| compound | system | theory | remark | result |
|---|---|---|---|---|
| amorphous SiO2 with 1.4 free OH per nm² | ligand transfer O* + SiF4 → O-SiF3* + F*, which hands F to a top Si atom (originally bonded to 4 O), 1.45 nm² cell | r2SCAN+rVV10 | one patch of a glass that a learned potential made; the site is in a strained three-membered ring; the surface is metastable, as it has a lower form | transition-state Bader charge of the reacting O atom -1.67 e; transition-state Bader charge of the reacting F atom -0.88 e |
| bare (0001) surface of α-Al2O3 | etch step CF4(g) → CF2 (on 1 O) + 2 F (each on 1 Al), with the surface's O-Al formed, and O-Al parted (CF4 breaking its C-F bond), 1.37 nm² surface cell | r2SCAN+rVV10 | - | transition-state Bader charge of the reacting O atom -1.62 e; transition-state Bader charge of the reacting Al atom 2.59 e; transition-state Bader charge of the reacting C atom 2.62 e; transition-state Bader charge of the reacting F atom -0.85 e |
| monoclinic HfO2(001) bearing 7.6 bridging OH per nm² (hydroxylated) | reaction O-H* + O-InMe2* → (O)2InMe* + CH4 (later ligand exchange; following O-H* + InMe3 → O-InMe2* + CH4; the grafted In is bonded to two O of the surface), 1.06 nm² supercell | r2SCAN+rVV10 | charges from the smooth valence density | transition-state Bader charge of the reacting oxygen atom -1.29 e; transition-state Bader charge of the reacting hydrogen atom 0.43 e; transition-state Bader charge of the reacting indium atom 1.59 e; transition-state Bader charge of the reacting carbon atom -0.46 e |